DFT results

r²SCAN gives a Zn atom (with a share of the trapped electrons; neighbours O at 1.92, 2.08 and 2.19 Å; nearest metal Ga at 2.41 Å; 2.47 Å from the defect) at interstitial H (charge -1; as a hydroxyl; nearest metals Zn at 2.5 Å, Zn at 2.6 Å, In at 2.6 Å, In at 2.8 Å and Ga at 2.9 Å) in amorphous InGaZnO4 (remark: not checked against measurements; a learned potential made the glass; metals trap two of the electrons, and in HSE06 such forms are almost never as stable as charge +1; includes a lasting rearrangement of the glass; without the cell's charged background, about 0.2 eV higher per unit of positive charge; with the core hole its sign may differ) an initial-state ΔBE(Zn 1s) vs. the Zn mean in the defect-free film of 0.63 eV and a Zn 1s BE shift (initial state only, same atom, defective minus pristine) of 0.17 eV.